DFT results

LAK on r²SCAN geometries run on a-InGaZnO4 cooled at a rate of 270 × 10¹² K/s, In atom (bonded to 5 O; 3.92 Å from the defect) at interstitial H (charge -1; as a hydroxyl; nearest metals In at 2.5 Å, In at 2.5 Å, In at 2.8 Å, Zn at 2.8 Å and In at 3.0 Å) (remark: such values missed their lab check, which had only other elements; a learned potential made the glass; metals trap two of the electrons, and in HSE06 such forms are almost never as stable as charge +1) finished: ¹¹⁵In NQCC (C_Q) = 339 MHz